Crystal; Space group; Case; Method; Lowest optical phonon at the zone centre (negative if imaginary) [cm⁻¹]
C32H22Br2O2; P-1; at 2 GPa; rVV10; 39.60
cubic Laves phase ScAl2; -; -; DFT-PBEsol; 159.6